DFT results

Q: What does DFT (PBEsol) give for the point defect Cl_Te (3-fold site) in a sheet of As2Te3 (dopant: Cl, 16.7%)?
A: The theoretical energy gap between occupied and unoccupied states is 0.000 eV.

Q: What does mTASK give for the (100) surface of MgCd2Hg2Se5 [I-4m2] (4.3 Å film)?
A: The theoretical electronic band gap is 2.3 eV.

Q: What does BLYP give for L21 AlPd2Sc?
A: The mean density of states in a window of roughly ±0.2 eV centred on E_F is 0.494 states/eV per atom and the avg. Fermi velocity v_F is 6.129 10⁵ m/s.

Task: estimate the rev-vdW-DF2 result for Al2CuO4 [I41/amd].
Answer: mean density of states in a window of roughly ±0.4 eV centred on E_F 0.494 states/eV per atom, spin polarisation near the Fermi level -67.71 % and largest atomic spin magnetic moment 0.635 Bohr magnetons

Q: What does DFT (r2SCAN) give for the (100) Ru2WNbTa2 surface [Cmmm] (4.4 Å thick)?
A: The average distance from each atom to its closest neighbor is 2.580 Å, the height difference between the highest and lowest nuclei in the film is 2.218 Å and the shortest interatomic distance is 2.563 Å.

Task: estimate the optPBE-vdW result for the point defect In_Ag in Ag2YSr2 [P4/mbm] (on 1 of 12 sublattice sites).
Answer: mean density of states in a window of roughly ±0.4 eV centred on E_F 0.947 states/eV per atom

Q: What does DFT (r2SCAN) give for Ge substituting for Sb (4-fold site) in Sr2Ir4InSb3 [C222] (1 in 9)?
A: The mean density of states in a window of roughly ±0.4 eV centred on E_F is 0.530 states/eV per atom.

Q: What does PET-OMat-S (machine-learned potential) give for Pd5Ag2 [C2/c]?
A: The VRH shear modulus G is 40.53 GPa, the polycrystalline Young's modulus (Hill) is 110.8 GPa, the Voigt-Reuss-Hill Poisson ratio ν_VRH is 0.367, the polycrystalline longitudinal sound velocity is 4.166 km/s, the polycrystalline transverse sound velocity is 1.912 km/s and the elastic-constant Debye temperature T_D is 254.6 K.

Task: estimate the r2SCAN+rVV10 result for the point defect Zn_Si in CdI2-type SiS2 (on 1 of 9 sublattice sites) (remark: doubtful: it includes the strain energy of another functional's geometry).
Answer: substitutional energy 2.1 eV

Task: estimate the r2SCAN+D3(BJ) result for the point defect Te_S (3-fold site) in Bi4As2S3 [P-3m1] (on 1 of 12 sublattice sites).
Answer: substitutional energy 0.3 eV

Q: What does DFT (PBEsol) give for the point defect Bi_Re in a sheet of ReZrS4 (on 1 of 6 sublattice sites)?
A: The electron affinity is 5.6 eV.

Q: What does DFT (r2SCAN) give for Ga4AuPt3Ba2 [P-4m2]?
A: The mean density of states in a window of roughly ±0.4 eV centred on E_F is 0.513 states/eV per atom.

Q: What does PBEsol+DMFT give for CuFe2S3 [Pnma]?
A: The maximum long-time d-shell magnetic moment in the paramagnetic phase is 0.597 Bohr magnetons, the largest instantaneous d-shell magnetic moment is 1.918 Bohr magnetons and the quasiparticle mass renormalisation is 1.596.

Task: estimate the hybrid DFT (HSE06) result for the point defect N_C (next to 6 Ti) in Mo2Ti2C3 [R-3m] (on 1 of 12 sublattice sites).
Answer: mean density of states in a window of roughly ±0.4 eV centred on E_F 0.206 states/eV per atom

Task: estimate the MS0 result for the (10-10) SnIrCa surface [P-62m] (18.6 Å thick).
Answer: mean density of states in a window of roughly ±0.2 eV centred on E_F 0.460 states/eV per atom

Q: What does HISS give for the (11-20) ScYCSe surface [R3m] (7.1 Å thick)?
A: The theoretical minimum direct band gap is 2.091 eV.

Task: estimate the hybrid DFT (HSE06) result for the point defect Sb_Cd (site 3 of 3) in Cd4STe3 [Pmn21] (on 1 of 16 sublattice sites).
Answer: lattice constant a 9.144 Å, b lattice parameter 7.797 Å, c 7.432 Å, average distance from the dopant site to its 4 nearest neighbors 3.016 Å and ΔV/V (per-atom volumes) 1.553 %

Task: estimate the DFT (PBEsol) result for the point defect Sb_Si (next to 3 Ge and 1 Si) in SiGe [Amm2] (6.25% Sb-doped, under +1.5% (10-10) epitaxial strain).
Answer: theoretical energy gap between occupied and unoccupied states 0.000 eV

Task: estimate the PET-OMat-S (machine-learned potential) result for the point defect Al_Pt in PtTiTe4 [P-3m1] (on 1 of 4 sublattice sites) (remark: doubtful: it includes the strain energy of another functional's geometry).
Answer: substitutional energy 0.4 eV

Q: What does r2SCAN+SOC give for the (100) BiPd4Pt4 surface [I4/mmm] (12.7 Å thick)?
A: The mean density of states in a window of roughly ±0.2 eV centred on E_F is 0.982 states/eV per atom.

Q: What does DFT (r2SCAN) give for the neutral point defect v_Ta (15-fold site) in Al3Ta4 [P6/mmm] (Al-rich environment, 28 atoms per supercell)?
A: The E_form is 2.7 eV.

Task: estimate the HSE06+D3(BJ) result for BiGa8Se7 [C2/m] (two solute atoms near each other).
Answer: theoretical energy gap between occupied and unoccupied states 0.534 eV

Q: What does AM05 give for As substituting for Ge in Ga2GeS [I-42d] (1 in 8)?
A: The theoretical largest energy gap near the Fermi level is 0.601 eV and the theoretical energy gap between occupied and unoccupied states is 0.000 eV.

Task: estimate the hybrid DFT (HSE06) result for a sheet of CdAt2.
Answer: theoretical largest energy gap near the Fermi level 2.816 eV and theoretical energy gap between occupied and unoccupied states 2.816 eV

Task: estimate the DFT (r2SCAN) result for Y6AsN2S2 [C2/m].
Answer: shortest interatomic distance 2.480 Å

Task: estimate the OFR2 result for the (11-20) IrCuS2 surface [R-3m] (10.7 Å thick) (remark: doubtful: it includes the strain energy of another functional's geometry).
Answer: surface energy σ 1.1 J/m²

Q: What does BLYP give for the (100) CoRhSrSi2 surface [I-4m2] (6.0 Å thick)?
A: The theoretical electronic band gap is 0.0 eV.

Q: What does DFT (PBEsol) give for the (10-10) surface of CdZn2Se3 [P31m] (12.2 Å film)?
A: The surface energy σ is 0.3 J/m².

Q: What does DFT (r2SCAN) give for GaIn2As2Sb [P-3m1]?
A: The mean density of states in a window of roughly ±0.2 eV centred on E_F is 0.435 states/eV per atom, the VRH shear modulus G is 28.19 GPa, the polycrystalline Young's modulus (Hill) is 74.07 GPa, the elastic modulus C11 is 100.7 GPa, the elastic modulus C12 is 49.95 GPa and the elastic modulus C13 is 48.86 GPa.

Q: What does DFT (r2SCAN) give for the point defect Sn_Al (site 6 of 6) in Al2PSb [Cm] (on 1 of 18 sublattice sites)?
A: The lattice constant a is 13.70 Å, the b lattice parameter is 4.121 Å, the c is 11.68 Å, the average distance from the dopant site to its 4 nearest neighbors is 2.666 Å and the ΔV/V (per-atom volumes) is 0.917 %.

Task: estimate the rVV10 result for the point defect Bi_Sn (next to 4 S and 2 Se) in Sn2Hf2S7Se [Pm] (on 1 of 4 sublattice sites) (remark: doubtful).
Answer: substitutional energy 0.8 eV

Q: What does rVV10 give for an ultrathin sheet of HfSe3 [P21/m] (layer number N = 1)?
A: The VBM depth below vacuum is 5.4 eV.